Computed values

* Eu$_2$Ta$_2$O$_7$Cl$_2$ in C2/m: r2SCAN electron mass (along b) 16 m_e, electron mass (at 3° from a) 23 m_e, electron mass (at 3° from the normal to the ab plane) 28 m_e
* K$_2$TiSb$_2$S$_6$ in C2/m: r2SCAN+rVV10 electron mass (along a) 1.8 m_e, electron mass (along b) 3.2 m_e, electron mass (normal to the ab plane) 30 m_e
* C$_{12}$H$_{15}$N$_5$O$_5$ in P$\bar{1}$: r2SCAN+rVV10 electron mass (at 5° from c) 6.0 m_e, electron mass (at 15° from the normal to the ac plane) 6.4 m_e, electron mass (at 11° from the normal to the bc plane) 18 m_e
* α-bismuth octaborate: r2SCAN electron mass (at 3° from a) 0.98 m_e, electron mass (along b) 3.0 m_e, electron mass (at 3° from the normal to the ab plane) 5.9 m_e
* BaMgS$_2$ in Cmcm: r2SCAN+rVV10 electron mass (along a) 0.34 m_e, electron mass (along b) 0.52 m_e, electron mass (along c) 0.80 m_e
* Rb2SnW3O12 in C2: r2SCAN electron mass (along b) 2.5 m_e, electron mass (at 20° from the normal to the ab plane) 2.5 m_e
* Ba8AuBi5 in I-4: r2SCAN+rVV10 electron mass (in the ab plane) 13 m_e, electron mass (along c) 0.49 m_e
* Ag2CrTi2S6 in C2/m: r2SCAN electron mass (along a) 0.74 m_e, electron mass (normal to the ab plane) 1.7 m_e, electron mass (along b) 2.7 m_e
* CsRbSr2Bi2 in P4mm: r2SCAN+rVV10 electron mass (in the ab plane) 0.19 m_e, electron mass (along c) 0.24 m_e
* K2Co2PaO6 in P1: r2SCAN+U electron mass (at 15° from [110]) 7.2 m_e, electron mass (at 15° from a) 9.2 m_e
* RbSrInBr$_6$ in P$\bar{3}$1c: r2SCAN+rVV10 electron mass (in the ab plane) 0.86 m_e, electron mass (along c) 1.1 m_e
* LaCmS$_3$ in Pnma: r2SCAN electron mass (along b) 0.48 m_e, electron mass (along c) 0.50 m_e, electron mass (along a) 0.51 m_e
* FrTcF$_8$ in P4/nmm: r2SCAN electron mass (along c) 4.2 m_e
* YInTe$_2$ in P2/m: r2SCAN+rVV10 electron mass (at 11° from [10−1]) 0.44 m_e, electron mass (along b) 0.69 m_e, electron mass (at 3° from [101]) 0.78 m_e
* MnSb$_2$N$_4$H$_8$S$_4$ in C2/c: r2SCAN+rVV10 electron mass (along c) 0.20 m_e, electron mass (along b) 1.1 m_e
* cupric arsenate (Cu$_3$(AsO$_4$)$_2$) in P$\bar{1}$: r2SCAN electron mass (at 4° from c) 1.4 m_e, electron mass (at 26° from the normal to the bc plane) 11 m_e, electron mass (at 32° from b) 50 m_e
* Ba2SrBN3 in P4/mmm: r2SCAN electron mass (in the ab plane) 0.35 m_e, electron mass (along c) 1.3 m_e
* Cs$_2$LiBi in Cmcm: r2SCAN+rVV10 electron mass (along c) 0.19 m_e, electron mass (along a) 0.19 m_e, electron mass (along b) 0.20 m_e
* alpha-ZrNCl in Pmmn: r2SCAN+rVV10 electron mass (along b) 0.35 m_e, electron mass (along a) 0.42 m_e
* Rb3Ce2AcS6 in C2/m: r2SCAN+rVV10 electron mass (at 2° from [101]) 5.3 m_e, electron mass (at 3° from [10−1]) 6.0 m_e, electron mass (along b) 6.0 m_e
* ordered Sn$_{0.75}$Ge$_{0.25}$Se in Pm: r2SCAN+rVV10 electron mass (at 10° from the normal to the bc plane) 0.21 m_e, electron mass (along b) 0.25 m_e, electron mass (at 10° from c) 0.52 m_e
* Tl$_5$BiS$_4$ in C2/m: r2SCAN+rVV10 electron mass (at 16° from the normal to the bc plane) 0.21 m_e, electron mass (along b) 0.30 m_e, electron mass (at 16° from c) 0.49 m_e
* Ag2Mg(CO3)2 in C2/m: r2SCAN electron mass (along b) 0.41 m_e, electron mass (at 10° from a) 0.50 m_e, electron mass (at 10° from the normal to the ab plane) 0.76 m_e
* Ni$_3$Ti$_2$Te$_3$O$_{16}$ in Cm: r2SCAN+U electron mass (along b) 0.47 m_e, electron mass (at 8° from the normal to the bc plane) 0.89 m_e, electron mass (at 8° from c) 1.5 m_e
* Ag$_3$HfF$_7$ in Cm: r2SCAN electron mass (at 4° from the normal to the bc plane) 0.56 m_e, electron mass (along b) 0.70 m_e, electron mass (at 4° from c) 0.78 m_e
* Pb$_2$In$_2$Si$_2$O$_9$ in Pna2$_1$: r2SCAN electron mass (along a) 0.62 m_e, electron mass (along b) 0.97 m_e, electron mass (along c) 1.3 m_e
* Ca$_3$V$_5$O$_{12}$ in C2/c: r2SCAN+U electron mass (at 19° from c) 5.7 m_e, electron mass (along b) 6.5 m_e, electron mass (at 19° from the normal to the bc plane) 11 m_e
* SrPuGeO$_5$ in C2/c: r2SCAN electron mass (at 4° from c) 4.2 m_e, electron mass (at 4° from the normal to the bc plane) 9.6 m_e
* Ag$_2$MgGeSe$_4$ in I$\bar{4}$: r2SCAN+rVV10 electron mass (in the ab plane) 0.15 m_e, electron mass (along c) 0.14 m_e
* Na$_{10}$O$_3$Cl$_4$ in I4/mmm: r2SCAN electron mass (in the ab plane) 0.40 m_e, electron mass (along c) 0.42 m_e
* 2H-vanadium(IV) sulfide: r2SCAN+rVV10 electron mass (in the ab plane) 1.5 m_e
* UTe4Br5 in P-1: r2SCAN+rVV10 electron mass (along a) 8.8 m_e